Simulation summary

Calculations on WO₂(OH)–OWO₂OH + H₃O⁺(aq) (W–O acid hydrolysis, WO₃ cluster model) (1 further explicit water, etchant at 1 mol/L, hydrolysis) with r2SCAN-D4/SMD//B3LYP-D4 (remark: this method missed its lab check; in ωB97M-V/SMD it lies below a neighboring minimum, so is no barrier from that side; includes the metal's uptake of water; the metal may hold too few waters; with so few waters the separated reactants lie too high, so the etchant seems too reactive; forms with a further bridge, which can be much lower, were left out) yield a ΔG‡ (W–O cleavage, 25 °C, vs. separated reactants) of 46.3 kJ mol⁻¹.